DFT results

Compound; Space group; System; Method; Isotropic hyperfine parameter A_iso of ¹⁴N [MHz]; Axial part b of the ¹⁴N hyperfine interaction (A∥ = a_iso + 2b) [MHz]; ¹⁴N nuclear quadrupole coupling constant [MHz]; Nuclear quadrupole coupling asymmetry η; net spin within the atom's Voronoi cell [electrons]; Integrated s spin density inside the atomic PAW sphere [electrons]
wurtzite AlN; P63mc; Y on Al's site next to interstitial N, charge +1, spin 1, about C1 symmetry, nucleus: N with 4 Al at 1.85 to 1.91 Å, 3.61 Å from the atom with the most spin; HSE06; 3.01; 0.88; -0.48; 0.59; 0.033; 0.002